First-principles data

Os2HfSi (space group Fm-3m) was studied in r2SCAN, where its bulk modulus equals 273 GPa.
Fe2NiGa (space group P4/nmm) was studied in r2SCAN, where its bulk modulus equals 175 GPa.
Within r2SCAN, La3Ti2N6 (space group I4/mmm) is found to have a bulk modulus of 163 GPa.
FrK2As (space group Fm-3m) was studied in PBEsol, where its bulk modulus equals 15 GPa.
TiVO4 (space group Amm2) was studied in r2SCAN+U, where its bulk modulus equals 203 GPa.
V3Mn4Ga (space group P4/mmm) was studied in r2SCAN, where its bulk modulus equals 93 GPa.
Within PBEsol, ThCr2Ge2 (space group I4/mmm) is found to have a bulk modulus of 123 GPa.
Within r2SCAN+rVV10, Fr4Sr3CaBi4 (space group P4/nmm) is found to have a bulk modulus of 16 GPa.
Within r2SCAN+rVV10, Cr2Ge3O10 (space group Cm) is found to have a bulk modulus of 257 GPa.
ZnGaAlSe4 (space group I-4) was studied in r2SCAN+rVV10, where its bulk modulus equals 48 GPa.
Cs2NiFeO4 (space group R-3) was studied in r2SCAN+U, where its bulk modulus equals 65 GPa.
Within r2SCAN, SnGe (space group C2/m) is found to have a bulk modulus of 54 GPa.
Within r2SCAN+D4, Hf2SeBr2 (space group P6_3/mmc) is found to have a bulk modulus of 43 GPa.
Within r2SCAN+U, CdMn2UO6 (space group P-1) is found to have a bulk modulus of 114 GPa.
Within r2SCAN, AlAsO4 (space group P-42_1m) is found to have a bulk modulus of 237 GPa. When AlAsO4 (trigonal, P3121) is measured, the bulk modulus is 36 GPa.
Zr3O5Se (space group Pmmn) was studied in r2SCAN+rVV10, where its bulk modulus equals 100 GPa.